Compound, Space group, System, Theory, Remark, Work function [eV]
V2IrC, -, "(11-20) film, about 7 Å thick (on the ordered crystal's own axes)", DFT (PBEsol), -, 4.22
(11-20) CuAg2Co2 surface, No. 160, film 5.3 angstroms in thickness, r2SCAN meta-GGA, -, 4.21
(10-10) GaCu2Y3Mg3 surface, No. 189, film 19.3 angstroms in thickness, DFT (PBEsol), -, 3.24
CoCu7, P21/m, "(010) surface, 3.7 Å film", DFT (PBEsol), -, 4.57
(100) BiGaSr surface, No. 62, film 12.5 angstroms in thickness, PBEsol+D3(BJ), -, 3.87
Sn2TiS6, -, "vanadium-for-Sn substitution in a sheet, 12.5% V substitution", r2SCAN meta-GGA, -, 6.51
(100) Al7Mg2Ca3 surface, No. 12, film 13.8 angstroms in thickness, MS-B86bl, -, 3.22
(010) W3HfC4 surface, No. 12, film 6.2 angstroms in thickness, HSEsol+SOC, -, 4.22
Bi4CuAu5, -, "film, in (110) orientation,, ~12 Å thick, outermost Bi replaced by Sb", r2SCAN meta-GGA, -, 4.63
SnMnSe4, No. 10, "2D slab, 1 monolayer", r²SCAN+rVV10, doubtful, 5.89
Nb2Cu, I4/mcm, "(101) surface, 5.7 Å film", r²SCAN+SOC, -, 4.09
Sn3Pd2RhYLa2, -, "film, in (010) orientation,, ~13 Å thick ({10-10} of the parent hexagonal lattice), outermost La replaced by Lu", r2SCAN meta-GGA, -, 3.49